First-principles data

Ni6InSnBiSb (No. 25) was studied in revPBE (remark: doubtful: it includes the strain energy of another functional's geometry), where its ΔH_mix relative to Ni6In2BiSb (Pmm2) and Ni6Sn2BiSb (Pmm2) equals -3.485 meV/atom.